First-principles data

We ran HSE06+SOC on LaP7 [P21/c] and found that its intrinsic charge-carrier density (ni, 900 K) is 4.6e+16 cm⁻³.
We ran r²SCAN on ZnIn2TiO6 [R3, No. 146] and found that its Psp is 109 μC/cm², its upper bound on the polarization switching barrier is 101 meV/atom, its polar double-well depth (upper bound) is 69.7 meV/atom, its intrinsic coercive field Ec (upper bound) is 45.7 MV/cm and its energy difference ΔE (non-polar reference minus polar structure) is 69.7 meV/atom.
We ran r2SCAN+U on Ca2NiF6 [P42/mnm, No. 136] and found that its Ni–F nearest-neighbor distance is 2.02 Å and its Ca–F nearest-neighbor distance is 2.23 Å.
When hole carriers in Cu2Al2TeSe3 [C2, No. 5] is calculated with r2SCAN+SOC, the thermoelectric power (TEP) at 600 K with doping of 1e+18 per cubic centimetre is 647 μV K⁻¹, the thermoelectric power (TEP) at 600 K with doping of 1e+19 per cubic centimetre is 451 μV K⁻¹, the thermoelectric power (TEP) at 600 K with doping of 1e+20 per cubic centimetre is 271 μV K⁻¹ and the thermoelectric power (TEP) at 600 K with doping of 1e+21 per cubic centimetre is 140 μV K⁻¹.
We ran r2SCAN+U on CaNi3(CO3)4 [R32, No. 155] and found that its Ca RMS displacement per axis at 0 K is 0.050 Å, its Ni RMS displacement per axis at 0 K is 0.040 Å, its C RMS displacement per axis at 0 K is 0.050 Å and its O RMS displacement per axis at 0 K is 0.060 Å.
We ran r²SCAN on Sr2HfO4 [P42/ncm, No. 138] and found that its Sr RMS displacement per axis at 298 K is 0.087 Å, its Hf RMS displacement per axis at 298 K is 0.060 Å and its O RMS displacement per axis at 298 K is 0.102 Å.
When KCa4(BO3)3 [Ama2, No. 40] is calculated with r²SCAN (remark: without LO-TO splitting), the highest phonon wavenumber at q = 0 (without LO–TO splitting) is 1313 cm^-1.
When SrGe2B2O8 [Pnma, No. 62] is calculated with r²SCAN, the max. phonon frequency is 1138 cm^-1, the maximum longitudinal phonon frequency at the Gamma point is 1138 cm^-1, the phonon band center is 507 cm^-1, the ΘD from the first moment of the phonon DOS is 972 K, the maximum phonon gap width Δω_max is 45 cm^-1 and the zero-point energy correction is 94.2 meV/atom.
When Cu2GaAlS4 [I-42m, No. 121] (at 300 K) is calculated with r²SCAN, the median mean free path Λ of thermal energy carriers is 180 nm, the median velocity of the phonons responsible for heat conduction is 2.9 km/s and the median heat-carrier lifetime is 62 ps.
When HoIn3 [Pm-3m, No. 221] is calculated with r²SCAN, the mean force-constant self-term for Ho is 97 N/m and the mean force-constant self-term for In is 66 N/m.
We ran r2SCAN+SOC on hole carriers in HfZrTiNi2Pd2As4 [Pm, No. 6] (remark: The undoped crystal's own electrons and holes change the coefficient by 10 μV/K or more up to 10²⁰ per cm³ at 300 K, up to 10²¹ at 600 K and up to 10²¹ at 900 K, and the second set's often at heavier doping and lower temperature too. Those values, of which some even have their sign reversed, hang on the overlap, and on giving electrons and holes the same relaxation time. r2SCAN can close a real gap. HSE06 gives these bands no gap) and found that its thermoelectric power (TEP) at 600 K with doping of 1e+18 per cubic centimetre is -3 μV K⁻¹, its thermoelectric power (TEP) at 600 K with doping of 1e+19 per cubic centimetre is -2 μV K⁻¹, its thermoelectric power (TEP) at 600 K with doping of 1e+20 per cubic centimetre is 7 μV K⁻¹ and its thermoelectric power (TEP) at 600 K with doping of 1e+21 per cubic centimetre is 47 μV K⁻¹.
We ran HSE06 on hole carriers in CeHf7O16 [P-1, No. 2] and found that its thermoelectric power (TEP) at 900 K with doping of 1e+18 per cubic centimetre is 748 μV K⁻¹, its thermoelectric power (TEP) at 900 K with doping of 1e+19 per cubic centimetre is 550 μV K⁻¹, its thermoelectric power (TEP) at 900 K with doping of 1e+20 per cubic centimetre is 351 μV K⁻¹ and its thermoelectric power (TEP) at 900 K with doping of 1e+21 per cubic centimetre is 150 μV K⁻¹.
We ran r2SCAN+SOC on electrons in the conduction band of In4As3P [P-43m, No. 215] (remark: The undoped crystal's own electrons and holes change the coefficient by 10 μV/K or more up to 10¹⁸ per cm³ at 900 K, and the second set's often at heavier doping and lower temperature too. Those values hang on the gap, and on giving electrons and holes the same relaxation time. r2SCAN usually makes a gap too narrow. HSE06 gives these bands a gap of 0.57 eV) and found that its peak thermoelectric power factor per relaxation time at 900 K for a thermopower magnitude of 100 μV/K or more is 3.4 ×10¹⁰ W/(m K² s).
We ran r²SCAN on YAcO2Se [P4mm, No. 99] (at 300 K) and found that its lattice thermal conductivity κL is 13 W m-1 K-1, its lattice thermal conductivity κ_pure of isotopically pure material is 14 W m-1 K-1, its phonon thermal conductivity for a grain size of 100 nm is 7.1 W m-1 K-1, its lattice thermal diffusivity αL is 8.4 mm²/s, its constant-volume heat capacity is 1.60 MJ/(m³ K) and its heat-capacity-weighted mean anharmonic linewidth relative to frequency (%) is 1.3.
When Sr2GeO4 [Pna21, No. 33] is calculated with r²SCAN, the gravimetric heat capacity at constant volume (298 K) is 0.449 J/g·K.
We ran r2SCAN+rVV10 on Ba3AlP3 [Cmce, No. 64] and found that its gravimetric heat capacity at constant volume (298 K) is 0.306 J/g·K.